With harmonic transition-state theory on rev-vdW-DF2, we obtain for C₆H₆(ad) → cyclo-CCHCHCHCHCH(ad) + H(ad) on ruthenium (0001) (remark: this method missed its lab check on barriers) a log10 of the forward rate constant in s⁻¹ (200 °C) of 5.3, a log10 of the forward rate constant in s⁻¹ (300 °C) of 6.6, a log10 of the forward rate constant in s⁻¹ (400 °C) of 7.6, a log10 of the backward rate constant in s⁻¹ (300 °C, per site at unit coverages) of 8.4 and a log10 of the reaction probability per collision from the gas (300 °C) of 0.0.
Calculations on the reaction SiI2(CH3)2* → SiI2CH3* + CH3* on Mo(110) with harmonic transition-state theory on r2SCAN+rVV10//rev-vdW-DF2 (remark: the same calculation in rev-vdW-DF2 missed its lab check on barriers; the path may rise further; it probably has a faster way to split; only an estimate, as no saddle converged; further bonds break past the saddle) yield a log10 of the forward rate constant in s⁻¹ (200 °C) of 8.3, a log10 of the forward rate constant in s⁻¹ (300 °C) of 8.9, a log10 of the forward rate constant in s⁻¹ (400 °C) of 9.4, a log10 of the backward rate constant in s⁻¹ (300 °C, per site at unit coverages) of 5.0 and a log10 of the reaction probability per collision from the gas (300 °C) of 0.0.